Calculated properties

According to DFT (r2SCAN), an In atom (with a share of the trapped electrons; neighbours O at 2.14, 2.22, 2.23, 2.25 and 2.32 Å; nearest metal In at 2.94 Å; 2.48 Å from the defect) at interstitial H (charge -1; as a hydroxyl; nearest metals In at 2.5 Å, In at 2.5 Å, In at 2.6 Å, In at 2.8 Å and In at 2.8 Å) in amorphous In₂O₃ (remark: not checked against measurements; a learned potential made the glass; it may ionize in a larger cell; metals trap two of the electrons, and in HSE06 such forms are almost never as stable as charge +1; includes a lasting rearrangement of the glass; without the cell's charged background, about 0.2 eV higher per unit of positive charge; with the core hole its sign may differ) has an initial-state ΔBE(In 1s) vs. the In mean in the defect-free film of 0.21 eV and an initial-state indium 1s core-electron binding energy minus that of the same atom without the defect of 0.16 eV.
At the LAK on r²SCAN geometries level, an O atom (bonded to 3 In and 1 Ga at 1.90 to 2.38 Å) in amorphous In-Ga-Zn oxide (In:Ga:Zn = 3:2:1) (defect-free, quenched sample 2) (remark: such values missed their lab check; a learned potential made the glass) shows a ¹⁷O C_Q of -3.11 MHz.